Compound & Space group & Case & Functional & Remark & Result \\
\hline
TiCu2Al4 & R3m & Zr substituting for Ti, 1 in 4 & HSE06 & - & density of states within about 0.4 eV of the Fermi level 0.388 states/eV per atom \\
NiAs-type NbS & P63/mmc, hexagonal & Sb at the Nb position, 1 out of 24 & GFN1-xTB (tight binding) & - & density of states within about 0.4 eV of the Fermi level 1.774 states/eV per atom \\
WMoRu5Co & Amm2 & - & r2SCAN & - & density of states within about 0.4 eV of the Fermi level 0.869 states/eV per atom \\
Hf2CSn & R-3m, rhombohedral & neutral native Hf interstitial, 28-atom simulation cell & HSEsol & - & density of states within about 0.4 eV of the Fermi level 0.358 states/eV per atom \\
Al2Zn4Ca & I4/mmm, tetragonal & Cd at the Al position, 1 out of 8 & r2SCAN & - & density of states within about 0.4 eV of the Fermi level 0.342 states/eV per atom \\
ZnMn4N3 & P63/mmc, hexagonal & Cd at the Zn position, 25% Cd-doped & PBEsol & - & density of states within about 0.4 eV of the Fermi level 0.608 states/eV per atom; spin polarisation near the Fermi level -18.12 %; net spin moment of the cell 33.55 μB; largest spin moment on one atom 2.272 μB \\
NbPdCu4 & F-43m & Mo substituting for Nb, 1 in 4 & optB88-vdW & - & density of states within about 0.4 eV of the Fermi level 0.623 states/eV per atom \\
ScGe & Pnma & Pb substituting for Ge, 25% Pb & PBEsol & - & density of states within about 0.4 eV of the Fermi level 0.542 states/eV per atom \\
Ti2Hf3C5 & Immm, orthorhombic & neutral vacancy on the Hf sublattice (site 2 of 2), 30-atom simulation cell & MVS & - & density of states within about 0.4 eV of the Fermi level 0.258 states/eV per atom \\
Ca3N & P63/mcm, hexagonal & - & HSE06 & - & density of states within about 0.4 eV of the Fermi level 0.393 states/eV per atom \\
Sc4Ag2ZnAl & R-3m & - & LDA & - & density of states within about 0.4 eV of the Fermi level 0.996 states/eV per atom \\
SnSi3 & P3m1, trigonal & - & LDA & - & density of states within about 0.4 eV of the Fermi level 0.121 states/eV per atom \\
NiTi3S6 & R-3, rhombohedral & Pt at the Ti position (site 2 of 2), 8.33% Pt-doped & GFN1-xTB (tight binding) & - & density of states within about 0.4 eV of the Fermi level 1.885 states/eV per atom \\
AlCr3FeMgO8 & R3m, rhombohedral & - & vdW-DF-C09 & not the ground state & density of states within about 0.4 eV of the Fermi level 0.227 states/eV per atom; spin polarisation near the Fermi level -83.08 %; largest spin moment on one atom 3.576 μB \\
Co3Cu3Te8 & R-3m & neutral Co vacancy, 28-atom cell & PBEsol & - & density of states within about 0.4 eV of the Fermi level 0.567 states/eV per atom \\
W3ZrHf2C6 & C2/m, monoclinic & neutral Zr on the Hf site, 24-atom simulation cell & HSEsol & - & density of states within about 0.4 eV of the Fermi level 0.226 states/eV per atom \\
MoNbV2Te8 & Pmm2, orthorhombic & neutral vacancy on the vanadium sublattice (site 2 of 2), 24-atom simulation cell & HSE06 & - & density of states within about 0.4 eV of the Fermi level 0.362 states/eV per atom; spin polarisation near the Fermi level -2.85 %; largest spin moment on one atom 1.408 μB \\
CoY6Br10 & P-1, triclinic & - & PBEsol & - & density of states within about 0.4 eV of the Fermi level 0.333 states/eV per atom; spin polarisation near the Fermi level -16.60 %; largest spin moment on one atom 0.059 μB \\
NbCaSi2O7 & C2, monoclinic & neutral F in an interstitial position, 33-atom simulation cell & r2SCAN & - & density of states within about 0.4 eV of the Fermi level 0.480 states/eV per atom \\
Ni2As & Fm-3m, cubic & Ag at the Ni position, 1 out of 16 & LDA & - & density of states within about 0.4 eV of the Fermi level 0.795 states/eV per atom \\
InAu6Mg & P-6m2, hexagonal & neutral native In interstitial, 24-atom simulation cell & PBEsol & - & density of states within about 0.4 eV of the Fermi level 0.253 states/eV per atom \\
Ta2Se & P4/nmm, tetragonal & Sb at the Ta position (13-fold site), 25% Sb-doped & r2SCAN+D3(BJ) & doubtful: the average over energy may be far from the value at the Fermi level itself, and can even change the other way & density of states within about 0.4 eV of the Fermi level 0.520 states/eV per atom \\
CrPd6In & Pmmm & Ga substituting for In, 1 in 4 & r2SCAN & - & density of states within about 0.4 eV of the Fermi level 0.850 states/eV per atom; net spin moment of the cell 0.001 μB; largest spin moment on one atom 3.387 μB \\
NiHfP & Pnma, orthorhombic & vanadium at the Hf position, 1 out of 8 & PBEsol & - & density of states within about 0.4 eV of the Fermi level 0.538 states/eV per atom \\
Mo3Ta2 & P4/mmm, tetragonal & Nb at the Mo position (site 2 of 4), 16.7% Nb-doped & rMS-RPBEl & - & density of states within about 0.4 eV of the Fermi level 0.748 states/eV per atom \\
Ca2AgGa6Sn & P-4m2 & - & optB88-vdW & - & density of states within about 0.4 eV of the Fermi level 0.257 states/eV per atom \\
Al3NiPtRh & P4mm, tetragonal & - & LDA & - & density of states within about 0.4 eV of the Fermi level 0.385 states/eV per atom \\
NiZr8 & I4/mmm, tetragonal & - & PBEsol & - & density of states within about 0.4 eV of the Fermi level 1.370 states/eV per atom \\
CuRh5Sc2B2 & P4/mbm, tetragonal & neutral Cu on the Rh site (4-fold site), 40-atom simulation cell & HISS & - & density of states within about 0.4 eV of the Fermi level 0.303 states/eV per atom \\
PuIr2 & Fd-3m & Zr substituting for Pu, 1 in 8 & PBEsol & - & density of states within about 0.4 eV of the Fermi level 2.000 states/eV per atom; spin polarisation near the Fermi level 67.47 %; net spin moment of the cell 33.67 μB; largest spin moment on one atom 4.745 μB \\
ZrCu4Al8 & C2/m & Ga substituting for Al (12-fold site), 1 in 16 & PBEsol & - & density of states within about 0.4 eV of the Fermi level 0.345 states/eV per atom \\
NiCu5Pt & P1, triclinic & - & r2SCAN & - & density of states within about 0.4 eV of the Fermi level 0.504 states/eV per atom; energy of mixing from PtNi6 and PtCu6 in the R-3 structure 16.56 meV/atom \\